DFT results

We ran r2SCAN+rVV10 on As₂GaGeRh₄ [Pm, #6] and found that its energy of formation is -0.60 eV/atom. We ran r2SCAN meta-GGA on CsZr2Nb14V9Cr12Si6Te2 [P-6m2] and found that its energy of formation is -0.24 eV/atom. In experiments on ZnSeO3 (phase not stated), the formation enthalpy is -155.9 kcal/mol (298 K). We ran r2SCAN meta-GGA on ZnSeO3 [Pbca] and found that its energy of formation is -1.19 eV/atom. When CuN₃Zr₂ [R3̄m, #166] is calculated with HSE06 hybrid DFT, the energy of formation is -1.29 eV/atom. When Sc2W5O2 [I4/mmm] is calculated with r2SCAN+rVV10, the energy of formation is -1.33 eV/atom. When K₃Sc₄Te₈ [R3̄m, #166] is calculated with r2SCAN+rVV10, the energy of formation is -1.40 eV/atom. We ran HSE06 hybrid DFT on Ag₃In₂O₁₂P₃ [Ia3̄d, #230] and found that its energy of formation is -1.70 eV/atom. When Mg₂₀Sb₁₃ [C2/m, #12] is calculated with r2SCAN+rVV10, the energy of formation is -0.38 eV/atom.